First-principles data

Calculations on RbAg2NbS4 (Ama2, no. 40) with HSE06 yield a theoretical direct band gap of 2.75 eV.

Calculations on Ba2UHfO6 (Fm-3m) with r2SCAN yield a net spin moment of 0.20 μ_B/atom.

Calculations on Lu3GaO6 (Cmc21, no. 36) with PBE yield a net spin moment of 0.00 μ_B/atom.

Calculations on R-phase BiFeO3 with r2SCAN+U yield a ρ of 8.29 g/cm³ and an energy relative to competing phases of 4 meV per atom. As measured, BiFeO3 (R3c) has a density of 8.38 g/cm³ (bulk).

With HSE06, we obtain for Na3VO4 (I-42m) a theoretical direct band gap of 5.76 eV.

Calculations on Na6MgO4 (P63mc) with r2SCAN yield a net spin moment of 0.00 μ_B/atom.

Calculations on GdZn2In (Pmma) with r2SCAN yield a theoretical band gap E_g of 0.00 eV.

Calculations on EuHCl (P4/nmm, no. 129) with r2SCAN yield a volume of 18.6 Å3/atom.